formula, system, functional, remark, log10 of the rate constant of crossing the barrier in s⁻¹ (400 °C), log10 of the rate constant of crossing the barrier in s⁻¹ (600 °C), log10 of the rate constant of crossing the barrier in s⁻¹ (800 °C), log10 of the rate constant of crossing the barrier in s⁻¹ (1000 °C)
otherwise hydrogen-covered silicon (001)-(2×1) surface, "reaction Si2H5* → SiH* + SiH4(g) (elimination from an adsorbed fragment; the group's SiH3 leaves with one of its own H atoms) at the two atoms of one dimer (Si-Si2H5 and Si-H), 2.36 nm² slab cell", transition-state theory on ωB97M-V//r²SCAN+rVV10 with a CCSD(T) cluster correction, not checked against measurements; the products lie above the transition state, -0.5, 2.7, 4.7, 6.1